Calculated properties

rev-vdW-DF2 on r2SCAN+rVV10 geometries run on one HF molecule on free-standing monolayer h-BN with a 13-atom hole (the three rings about one B) whose 9 rim atoms each carry one H (remark: r2SCAN+rVV10 missed its lab check on the few such cases measured; partly strain, at r2SCAN+rVV10's lattice constant) finished: energy difference between the permeation transition state and the physisorbed state = 0.128 eV
RPBE-D3(0) on r2SCAN+rVV10 geometries run on one HF molecule on free-standing graphene with a four-atom hole (one C and its three neighbours) (remark: r2SCAN+rVV10 missed its lab check on the few such cases measured; assumes that the spin changes freely; partly strain, at r2SCAN+rVV10's lattice constant) finished: energy difference between the permeation transition state and the physisorbed state = 2.76 eV